First-principles data

| crystal | system | functional | remark | activation energy E_a from the lowest-energy pre-reaction state at the bond [eV] |
|---|---|---|---|---|
| vitreous InGaZnO4 | reaction In-O + H2O → In-OH + H-O of one molecule with one In-O bond, one In–O bond (2.12 Å, chosen for a low saddle-point energy), In under attack 6-fold coordinated by O, leaving O shared by 1 Zn and 2 In at 116° and 138° to the bond | r2SCAN on r2SCAN+rVV10 geometries | barely checked against measurements; a learned potential made the glass; other bonds change too; probably about 0.2 eV too low, to judge by coupled cluster on molecules; the search is unsure in glasses with a metal; includes the molecule's move from another atom, where it may react more easily; the attacked bond doesn't fully break | 0.11 |